| Crystal | Symmetry | System | Functional | Remark | Result |
|---|---|---|---|---|---|
| NaHf2Cl6 | P-31m | - | SevenNet-0 (machine-learned potential) | - | lowest optical phonon at the zone centre (negative if imaginary) -45.33 cm⁻¹ |
| MgAl2B6 | P6/mmm | - | PET-OMAD-S (machine-learned potential) | - | bulk modulus 162 GPa |
| orthorhombic Al6NiPtTi4 | #44 | biaxially strained by +1% in the (001) plane, cell otherwise fixed | EAM (force field) | - | energy relative to the unstrained cell 2.192 meV/atom; mean in-plane stress, positive in tension 2.004 GPa |
| InCl3 | - | sheet, on the lattice of InBr3 | DFT-HSE06 | - | mean distance to the nearest neighbour 2.568 Å; height between the outermost atoms 2.836 Å; mean distance from the Cl site to its 2 nearest neighbours 2.568 Å |
| monoclinic FeSi2Ti2 | #12 | -2% equibiaxial strain in (001) | DFT-r2SCAN | - | density of states within about 0.2 eV of the Fermi level 0.478 states/eV per atom; energy relative to the unstrained cell 13.98 meV/atom; mean in-plane stress, positive in tension -8.073 GPa |
| monoclinic Fe5Ni2 | #12 | - | EAM (force field) | - | bulk modulus 157 GPa |
| tetragonal CoGaSm | #129 | - | PET-OMat-S (machine-learned potential) | without LO-TO splitting | highest zone-center phonon 228 cm⁻¹ |
| tetragonal CCr2GeLaSi | #99 | - | PET-OMat-S (machine-learned potential) | - | shear modulus (Hill average) 99.34 GPa; Young's modulus (Hill average) 236.8 GPa; elastic constant C11 287.5 GPa; elastic constant C12 86.94 GPa; elastic constant C13 52.30 GPa; elastic constant C33 213.7 GPa |
| La2ZrSn2 | Immm | - | DFT-PBEsol | without LO-TO splitting | highest zone-center phonon 196 cm⁻¹ |
| orthorhombic Co3FeMnNi3 | #66 | - | DFT-PBEsol | - | bulk modulus 189 GPa |
| monoclinic Al4Ga2N3P3 | #8 | +2% equibiaxial strain in (100) | DFT-HSE06 | - | volume 15.4 Å³ per atom |
| Ti2WPt3 | P3m1 | at 9 GPa | DFT-PBEsol | - | magnetic moment 0.07 μB per atom |
| MoW3S8 | Imm2 | - | r²SCAN+D3(BJ) | doubtful | electron effective mass 0.57 electron masses |
| monoclinic CaGaInMg5 | #15 | - | DFT (LDA) | doubtful: the k-mesh, or the interpolation on it, may be too coarse | volume 22.9 Å³ per atom |
| rhombohedral Cl6In2KY | #146 | R3 ordering, 100% unlike pairs | DFT-r2SCAN | - | lattice constant a 7.809 Å; lattice constant c 18.48 Å; density 2.912 g/cm³; mean distance to the nearest neighbour 2.781 Å |
| orthorhombic BBaF5 | #31 | +1.5% equibiaxial strain in (001) | DFT-HSE06 | - | volume 14.1 Å³ per atom |